DFT results

Crystal, Symmetry, Case, Method, "Near-Fermi-level density of states (DOS, window half-width ≈ 0.4 eV) [states/eV per atom]"
Zr3Zn4Se, I4/mcm, "N substituting for Se, 1 in 4", HSE06, 0.386
CSi, "Cm, monoclinic", -, HISS, 0.058
As3CuIr4La2, "P-4m2, tetragonal", "neutral As self-interstitial, cell size N_atoms = 30", SOGGA, 0.546
Ga2Sc5Sn, "Fmmm, orthorhombic", -, HSE06, 0.618
AgMgPdPt, "Pmmm, orthorhombic", "neutral Pt-on-Ag antisite, cell size N_atoms = 32", r2SCAN, 0.462
Al3CuNiPdZr3, "P-6, hexagonal", "neutral Zr self-interstitial, cell size N_atoms = 27", HISS, 0.379
Sn4Ti7, "C2/m, monoclinic", -, r2SCAN, 0.962
AuPd2Zn3, "P4/mmm, tetragonal", -, AM05, 0.303